Calculated properties

compound	space group	system	method	remark	charge transition level ε(+2/0) relative to the VBM at -2% biaxial strain in the (001) plane, most favorable defect orientation [eV]
zinc blende AlAs	F-43m, cubic	complex formed by a H interstitial and an As-site vacancy, global-minimum configuration found for each charge state	HSE06	it may have changed its form; not checked against measurements	0.583